Calculated properties

DFT-r2SCAN run on Cd3SeTe2 (C222) finished: formation energy = -0.5 eV per atom
DFT-PBEsol run on Co5Re3 (Pmm2), -2.4% (010) biaxial strain finished: density of states within about 0.2 eV of the Fermi level = 1.040 states/eV per atom, spin polarisation near the Fermi level = -22.98 %, largest spin moment on one atom = 1.249 μB, mean in-plane stress, positive in tension = -15.90 GPa